Calculated properties

According to PBEsol+DMFT, isoferroplatinum (FePt₃) has a computed band gap of 0.00 eV. According to DFT-LDA, the (10-11) surface plane of Nb₇Rh₆ (R-3m, rhombohedral) (thickness t = 13.3 Å) (remark: doubtful: it includes the strain energy of another functional's geometry) has a surface energy per unit area of 2.98 J/m². According to r2SCAN meta-GGA, the (110) surface of CdGeN2 (I-42d) (5.2 Å film) has an electron affinity χ of 4.34 eV. According to HSE06 hybrid DFT, Ta₂Fe₇NiRh₂ (Pm, monoclinic) (two widely spaced dopants) (remark: doubtful: it includes the strain energy of another functional's geometry) has a pair binding energy (negative = bound) of -0.102 eV.